Calculations on an ordered monolayer of the phosphonic acid C4H11O3P (R-PO(OH)2 → RPO3H* + H*, R = butyl, H* on a surface anion) on bare SnO2(110) in the rutile structure (coverage 2.33 molecules nm⁻², 1 per surface cell) with r2SCAN+rVV10 on rev-vdW-DF2 geometries (remark: not checked against measurements; sensitive to the slab's thickness; protons moved, so the layer isn't quite the equation's product) yield a reaction energy per molecule (from the uncoated surface and the gas, negative if favourable) of -4.53 eV.
With r2SCAN, we obtain for interstitial Al in wurtzite AlN (P63mc) (charge 0, Cs symmetry, atom: the defect's Al, with 3 N and 6 Al as neighbours) an on-site force constant (stiffest axis, with all other atoms held) of 31.2 eV/Å², an on-site force constant (middle axis, with all other atoms held) of 18.9 eV/Å² and an on-site force constant (softest axis, with all other atoms held) of 15.7 eV/Å².
Calculations on the overall reaction TiCl4(g) + 4 Si2H6(g) = TiSi2(s) + 2 SiCl2(g) + 4 H2(g) + 4 SiH4(g) with CCSD(T) with measured sublimation enthalpies and rev-vdW-DF2's formation energy of the solid yield a reaction enthalpy at 298 K of 1.27 eV.
Calculations on gaseous Si(NMe2)(OEt) (name: (dimethylamido)(ethoxo)silicon) with binary-encounter-Bethe (BEB) theory on G0W0 levels//ωB97X-D3(BJ) (remark: not checked against measurements) yield a total electron-impact ionization cross section at 10 eV of 0.403 Å², a total electron-impact ionization cross section at 12 eV of 1.21 Å², a total electron-impact ionization cross section at 15 eV of 3.06 Å², a total electron-impact ionization cross section at 20 eV of 7.31 Å², a total electron-impact ionization cross section at 30 eV of 13.5 Å² and a total electron-impact ionization cross section at 50 eV of 18.5 Å².